Computed values

a-HfO2 functionalized with OH at 6.7 groups/nm², intact adsorbed SiH3Cl, coverage 0.84 × 10¹⁴ cm⁻² | r2SCAN on r2SCAN+rVV10 geometries (remark: one small patch, and a learned potential made the glass; at best metastable, as a reacted form is lower) | adsorbate-induced VL shift vs. the surface before adsorption 0.94 eV
low-cristobalite SiO2(101) covered with NH2 at an areal density of 4.9 nm⁻², adsorbed product of the step N-H* + Sn(NMe2)4 → N-Sn(NMe2)3* + HNMe2, coverage 0.61 × 10¹⁴ cm⁻² | r2SCAN on r2SCAN+rVV10 geometries (remark: one of several forms of this termination; the surface is metastable, as it has a lower form; the product may have lower forms) | adsorbate-induced VL shift vs. the surface before adsorption 0.31 eV